First-principles data

SrCu4Sn2 (I4/mcm), (101) surface, 5.6 Å film
functional: rev-vdW-DF2
remark: doubtful: it includes the strain energy of another functional's geometry
E_surf: 0.88 J/m²